OH on Mo(321) with 1.2 preadsorbed C6H6 per nm², supercell area of 1.67 nm² / optB88-vdW//rev-vdW-DF2 (remark: the same calculation in rev-vdW-DF2 missed its lab check on clean surfaces; the clean surface's cell may differ in width) / change in adsorption energy from the clean surface (positive if weaker): 0.06 eV
atomic O adsorbed on Ir(111) precovered with 1.9 hfac per nm², 1.61 nm² cell, hfac: hexafluoroacetylacetonate / rev-vdW-DF2 (remark: this method missed its lab check on clean surfaces; the clean surface's cell may differ in width) / change in adsorption energy from the clean surface (positive if weaker): 0.13 eV
Rh(CH2CHCH2)2 adsorbed on Rh(111) with an I precoverage of 3.8 nm⁻², supercell area of 1.57 nm² / optB88-vdW//rev-vdW-DF2 (remark: the same calculation in rev-vdW-DF2 missed its lab check on clean surfaces; the clean surface was searched harder than the layer; the clean surface's cell may differ in width) / change in adsorption energy from the clean surface (positive if weaker): 0.58 eV